Calculated properties

clean Ru(0001), surface Ru atom (bonded to H and 9 Ru, and to B of the adsorbate; 0.1 Å above the adsorbate-free surface's top heavy atom; one of 3 alike) beside reacted B2H6 (split into B2H5 (on Ru) and H (on Ru)), 0.99 nm⁻² coverage by RPBE ΔSCF on r²SCAN+rVV10 geometries (remark: its lab check passed, but had no case like this; other products may be lower) => core-level Ru 3d5/2 binding energy (from the Fermi level, calibrated to one measured line) 279.82 eV, core-level Ru 3d5/2 binding-energy shift (relative to the substrate's own line) -0.17 eV